Computed values

(0 0 1)-oriented SrAuP surface (P213, #198), film 9.8 angstroms in thickness by r2SCAN+D4 -> calculated smallest direct gap 0.641 eV
Zn8SSeTe6 (Pmm2), neutral Te-on-Zn antisite (next to 1 S, 1 Se and 2 Te), 32-atom cell, from the pure elements by MACE-MPA-0+D3(BJ) (machine-learned potential) -> formation energy 2.31 eV
TiMnS4 (C2/m, #12) by rVV10 -> density of states within about 0.4 eV of the Fermi level 0.316 states/eV per atom, spin polarisation near the Fermi level -19.80 %, largest spin moment on one atom 2.724 μB
La2WN4 (Fddd, #70) by HSE -> calculated band gap 2.41 eV
ordered Cd0.75Zn0.25S0.5Te0.5 (Pmm2, #25), neutral Te-on-Cd antisite (next to 4 S), 32-atom supercell, referenced to the pure elements by r2SCAN+rVV10 -> formation energy 3.50 eV
CoAgCu (C2/m, #12), neutral Cu-on-Co antisite, 36-atom simulation cell by GGA-PBEsol -> density of states within about 0.4 eV of the Fermi level 0.772 states/eV per atom, spin polarisation near the Fermi level -53.74 %, net spin moment of the cell 17.34 μB, largest spin moment on one atom 1.630 μB
(0 1 0)-oriented AuAg5Zn6 surface (Cmmm, #65), film 19.7 angstroms in thickness by r2SCAN+D3(BJ) -> work function 4.63 eV
SrCa2Zn2Ga7 (R-3m, #166) by HSE -> density of states within about 0.4 eV of the Fermi level 0.297 states/eV per atom, energy of mixing from SrCa2Zn9 and SrCa2Ga9 in the R-3m structure -48.75 meV/atom
VB3 (R-3m, #166), neutral vacancy on the vanadium sublattice, 32-atom simulation cell by HISS -> density of states within about 0.4 eV of the Fermi level 0.200 states/eV per atom
Zr3GaC2 (P63/mmc, #194), neutral native Zr interstitial, 36-atom simulation cell by r²SCAN -> density of states within about 0.4 eV of the Fermi level 0.242 states/eV per atom
Hf5ZrC3N3 (P3m1), Mo substituting for Hf (site 3 of 5), 1 in 15 by PBEsol+DMFT -> largest lasting moment of a d shell in the paramagnet 0.133 μB, largest instantaneous moment of a d shell 1.748 μB
ordered Rb0.5Li0.5Cl (P4/nmm, #129), neutral vacancy on the Rb sublattice, 32-atom simulation cell by r²SCAN (remark: doubtful: the moment doesn't fit the electron count, so bands are partly filled on this k-mesh) -> net spin moment of the cell 0.569 μB, largest spin moment on one atom 0.048 μB
MoIr4Rh2Ga (P4/mmm, #123) by HSE -> volume 14.0 Å³/atom
GeSb2SeTe3 (Pm, #6), freestanding sheet, layer number N = 1 by rev-vdW-DF2 -> formation energy -0.09 eV/atom
CaNi4Si2 (P42/mnm), (001) surface, 3.6 Å film by GGA-PBEsol -> calculated band gap 0.00 eV
(11-20)-oriented YbHg2 surface (P6/mmm, #191), film 9.7 angstroms in thickness by HSE -> calculated band gap 0.00 eV
Ti6Rh7Al16 (Fm-3m), neutral Mg interstitial, 29-atom cell by vdW-DF2 -> density of states within about 0.4 eV of the Fermi level 0.533 states/eV per atom
Ti3Ge (Cmcm), (010) surface, 9.1 Å film by WC -> work function 4.50 eV
(1 0 0)-oriented TaW2B4 surface (Immm, #71), film 7.7 angstroms in thickness by rev-vdW-DF2 -> density of states within about 0.2 eV of the Fermi level 0.531 states/eV per atom
Sr3GeO (Imma, #74), neutral native Ge interstitial, 30-atom supercell, referenced to the pure elements by r²SCAN -> formation energy 1.38 eV
HfNb3CN2 (C2, #5), Mo replacing Nb (site 3 of 3), 1-in-15 replacement by HSE -> density of states within about 0.4 eV of the Fermi level 0.317 states/eV per atom
Y4PtSe2S (P2/m, #10), La replacing Y (next to 2 Pt, 1 S and 3 Se), 1-in-16 replacement by GGA-PBEsol -> substitution energy -0.01 eV
(11-20)-oriented Ir3Co surface (R-3m, #166), film 6.7 angstroms in thickness by HSE -> density of states within about 0.2 eV of the Fermi level 0.463 states/eV per atom, spin polarisation near the Fermi level 14.42 %, largest spin moment on one atom 2.395 μB
MnFe6Co7 (P2/m, #10), Ag replacing Fe (site 1 of 3), dopant: Ag, 16.7% by r²SCAN -> density of states within about 0.4 eV of the Fermi level 0.554 states/eV per atom, spin polarisation near the Fermi level -48.75 %, net spin moment of the cell 30.02 μB, largest spin moment on one atom 3.333 μB